DFT results

Crystal	System	Method	Remark	Result
gas-phase proton-transfer reaction RuClF₄ + HCl → RuCl₂F₃ + HF	-	ωB97X-D3(BJ)	-	length of the reacting Ru–F bond in the first reactant 1.83 Å; first-reactant Mayer bond order for the Ru–F bond that undergoes reaction 0.88; first reactant's Hirshfeld charge on ruthenium 0.91 e; d(H–Cl) of the reacting bond in the second reactant 1.28 Å; H-Cl Mayer BO (reacting bond, reactant 2) 0.99
gas-phase protolysis transition state [RuF₅···HN(CH₃)₂]‡ leading to Ru(N(CH₃)₂)F₄ + HF	via the spin-doublet route	ωB97X-D3(BJ)	spin-contaminated	d(Ru–F) of the breaking bond 2.14 Å; breaking-bond Ru-F MBO 0.41; d(H–N) of the breaking bond 1.46 Å; breaking-bond H-N MBO 0.26; forming Ru–N bond length 1.97 Å; MBO of the forming Ru–N bond 0.86